Calculated properties

When the gas-phase conversion of Rh(acac) into RhH(acac)(OH) by oxidative addition of H2O (acac: acetylacetonate) is calculated with r2SCAN-D4//ωB97X-D3(BJ) (remark: the same calculation in ωB97M-V missed its lab check on activation energies; a ground state's spin is unsure), the 298 K activation enthalpy for the triplet channel measured from the separated-reactant asymptote is 16.4 kJ/mol.
When a Ga atom (bonded to 4 O at 1.83 to 1.91 Å) (the higher in coupling of 2 such) in amorphous In-Ga-O with In:Ga = 3:1 (sample 3, generated by quenching, no defect introduced) is calculated with DFT-r2SCAN (remark: such values missed their lab check; a learned potential made the glass; the sign means little, as η is near 1), the quadrupole interaction constant C_Q of the ⁷¹Ga nucleus is 10.8 MHz and the ηQ is 0.95.
When H at an interstitial site (H_i) in aluminum antimonide (AlSb) (No. 216) (q = -1, n_def = 1 × 10²⁰ cm⁻³, no scattering by free carriers) is calculated with r2SCAN + T-matrix and Boltzmann transport (remark: this method missed its lab check on dopants that give free carriers; the defect's scattering is probably a little low), the lattice thermal conductivity at 300 K with a boundary scattering length of 20 nm is 4.36 W m-1 K-1, the lattice thermal conductivity at 300 K with a boundary scattering length of 100 nm is 8.92 W m-1 K-1 and the lattice thermal conductivity at 300 K with a boundary scattering length of 1000 nm is 16.8 W m-1 K-1.
When an N atom (in C9H27N3Sn; bonded to H, 2 C and Sn) of reacted Sn(iPr)(NMe2)3 (turned into C9H27N3Sn (with H2 from the slab, on O)) on α-cristobalite SiO2 (101) with silanol number αOH = 4.9 nm⁻² (single silanols) (adsorbed at an areal density of 0.61/nm²) is calculated with r2SCAN+rVV10 (remark: other products may be lower), the d_N-H is 1.02 angstrom, the smallest bonded N–C distance is 1.47 angstrom, the d_max(N–C) is 1.48 angstrom, the d_N-Sn is 2.30 angstrom and the z − z(top heavy atom of the adsorbate-free surface) is 1.6 angstrom.
When substitutional Mg on the Al site at the 1/2⟨110⟩ edge dislocation in aluminum (Al) (No. 225) (b = 1/2⟨110⟩, line direction ⟨112⟩, slip plane (111), defect spacing of 9.8 Å along the line) is calculated with RPBE on PBEsol geometries (remark: the same calculation in r2SCAN missed its lab check), the segregation energy to the dislocation, sign chosen so that positive means attraction is 0.18 eV.
We ran DFT-r2SCAN on Pca2₁ ZrO2 with 6.25% Sc on cation sites, compensated by vacancies on 1.56% of O sites (on a (001) polar-phase template at -1% epitaxial strain, in its own energetically favored orientation, one Zr30Sc2O63 quasirandom configuration) (remark: not checked against measurements) and found that its relative energy (polar Pca2_1 film = 0) is 0.0 meV per formula unit.
We ran rev-vdW-DF2//r2SCAN+rVV10 on the reaction Ru(EtCp)2 → C14H17Ru* + H* (by C-H scission, on the surface's metal atoms; Ru(EtCp)2 = bis(ethylcyclopentadienyl)ruthenium) at a full inhibitor layer of butylamine (bound by BuNH2 → C4H10N* + ½ H2; 5.6 per nm²) on TiN(100) (clean surface) (surface cell area 1.78 nm²) (remark: not checked against measurements; other bonds change too) and found that its ΔE_rxn (separated reactants → adsorbed products) is 2.14 eV.
We ran PBEsol at r2SCAN's lattice on the In–H complex (In_Sn–H_i) in tetragonal rutile tin dioxide (charge 0, C1 symmetry, local vibrational mode: the 2nd highest of 3, a bend or wag of H across its bond to O) and found that its ν_harm is 1162 cm-1.